- ThZr2F12 (space group C2/m): DFT (r2SCAN) formation enthalpy -4.18 eV/atom
- Zr-Pd-Ga compound ZrPdGa5 (space group P4/mmm): DFT (r2SCAN) density of states at the Fermi level 0.35 per eV per atom
- LaAtBr (space group Cmcm): r²SCAN+rVV10 absorption cross section per unit volume of a small sphere in water from 400 to 700 nm 8.9 μm²/μm³, absorption cross section per unit volume of a small sphere in water from 700 to 1350 nm 12 μm²/μm³
- Mg-Au-Ga compound Mg4AuGa (space group R-3m): DFT (r2SCAN) Im ε_inter at ħω = 3 eV 13, Im ε_inter at ħω = 5 eV 2.7
- Cu2AuSi (copper gold silicide) (space group Pmm2): DFT (r2SCAN) mean atomic volume 13.6 A^3/atom
- In2CrF5 (indium chromium fluoride) (space group P-1): r²SCAN+U Curie temperature 2.1 K, TMF 4.7 K, Curie-Weiss temperature θCW 4.7 K, energy span of the magnon dispersion 1.4 meV, spin-wave stiffness constant D 1.1 meV Å², micromagnetic exchange constant 0.01 pJ/m
- ordered Hg0.5Zn0.5S (space group I-42d): r²SCAN shifted to the HSE06 gap n∞ 2.55, ε∞ 6.49, index of refraction at 589 nm 2.78, long-wavelength refractive-index anisotropy 0.051, birefringence (λ = 589 nm) 0.086, lowest photon energy with direct absorption coefficient α_dir ≥ 1 μm⁻¹ 1.68 eV
- Co2Ni8Ge (space group C2/m): DFT (r2SCAN) product of resistivity and electron mean free path along the least favourable axis 10.6 ×10⁻¹⁶ Ω m², current spin polarisation P 73 %
- NaBaCr2F9 (sodium barium chromium fluoride) (space group P2_1/c): r²SCAN+U hole effective mass at 5 degrees from the crystallographic c direction 15 m₀
- Y6Ge2SiTe3 (space group C2/m): r²SCAN+rVV10 density of states at the Fermi level 0.11 per eV per atom
- AgRuO4 (space group P-1): DFT (r2SCAN) main component Vzz of the EFG tensor at Ag 3.77 ×10²¹ V/m², (Vxx − Vyy)/Vzz at the Ag site 0.95, main component Vzz of the EFG tensor at Ru 8.41 ×10²¹ V/m², (Vxx − Vyy)/Vzz at the Ru site 0.64, Ru quadrupolar coupling magnitude 93.5 MHz, highest zero-field quadrupole resonance frequency of the Ru nuclei 26.2 MHz
- Hg4Br (space group C2/m): r²SCAN+rVV10 product of resistivity and electron mean free path along the least favourable axis 50.6 ×10⁻¹⁶ Ω m²
- TlGaCl5 (space group P-1): r²SCAN+rVV10 average atomic basin volume of thallium from Bader analysis 25.8 Å3, average atomic basin volume of gallium from Bader analysis 10.9 Å3, average atomic basin volume of chlorine from Bader analysis 32.1 Å3
- Mn-Ru compound MnRu2 (space group C2/m): DFT (r2SCAN) average Bader charge of Mn 0.61 e, average Bader charge of Ru -0.30 e
- VMn2Si6 (vanadium manganese silicide) (space group C222): DFT (r2SCAN) volume dependence of the magnetic moment, ∂ln m/∂ln V 4.53, bulk modulus 184 GPa
- La-Y-Pd compound La2Y3Pd2 (space group C2/m): DFT (r2SCAN) average Bader charge of La 0.58 e, average Bader charge of Y 1.08 e, average Bader charge of Pd -2.19 e